{"compound": "C15 Mo2Zr", "space_group": "Fd-3m", "system": "pressure: 2.5 GPa", "method": "PBEsol", "average DOS within approximately ±0.2 eV of the Fermi level [states/eV per atom]": 0.539, "ħω_p (directional average) [eV]": 5.177, "directionally averaged resistivity–mean free path product [10⁻¹⁶ Ω m²]": 11.29}
{"compound": "trigonal Al3CuAg", "space_group": "P3m1", "method": "AM05", "average DOS within approximately ±0.2 eV of the Fermi level [states/eV per atom]": 0.283}
{"compound": "Ti3Sb", "space_group": "Pm-3n", "method": "PBEsol", "average DOS within approximately ±0.2 eV of the Fermi level [states/eV per atom]": 1.633, "arithmetic mean of the Voigt and Reuss shear moduli [GPa]": 28.39, "E_Hill [GPa]": 79.40, "elastic constant C11 [GPa]": 223.6, "elastic constant C12 [GPa]": 83.25, "elastic constant C44 [GPa]": 13.86}
{"compound": "Ni3InN", "space_group": "Pm-3m", "method": "PBE+rVV10L", "average DOS within approximately ±0.2 eV of the Fermi level [states/eV per atom]": 0.380}
{"compound": "tetragonal SnAuPd", "space_group": "I4/mmm", "method": "PBEsol", "average DOS within approximately ±0.2 eV of the Fermi level [states/eV per atom]": 0.452, "arithmetic mean of the Voigt and Reuss shear moduli [GPa]": 28.65, "E_Hill [GPa]": 80.04, "elastic constant C11 [GPa]": 155.0, "elastic constant C12 [GPa]": 106.8, "elastic constant C13 [GPa]": 107.4}
{"compound": "diamond cubic tin", "system": "-0.8% (110) biaxial strain", "method": "r2SCAN", "average DOS within approximately ±0.2 eV of the Fermi level [states/eV per atom]": 0.029, "energy difference ΔE with respect to the unstrained lattice [meV atom⁻¹]": 1.282, "average in-plane stress (σ_xx + σ_yy)/2 (tensile > 0) [GPa]": -0.722}
{"compound": "tetragonal Ni2HfSi2", "space_group": "I4/mmm", "method": "WC", "average DOS within approximately ±0.2 eV of the Fermi level [states/eV per atom]": 0.526}
{"compound": "tetragonal ordered W0.75Mo0.25", "space_group": "P42/mmc", "method": "r2SCAN", "average DOS within approximately ±0.2 eV of the Fermi level [states/eV per atom]": 0.370}